At the DFT-PBEsol level, GeSi5C6 (space group P31m, #157) shows a volume of 10.6 Å³ per atom.

At the HSE06+D3(BJ) level, BiSb3Te4S2 (space group Pm, #6) shows a volume of 28.0 Å³ per atom.